Compound, Space group, Method, Electron effective mass [m_e]
C₁₀H₁₈CuN₂O₈, "P2₁/c, #14", r²SCAN+rVV10, 12.00
Li3Ce2USe6, C2/m, r2SCAN, 0.57